Simulation summary

Task: estimate the derived from displacements and Berry phases for the dielectric response (r2SCAN) result for GdInO3 [Pnma].
Answer: lowest polar vibration 84 cm⁻¹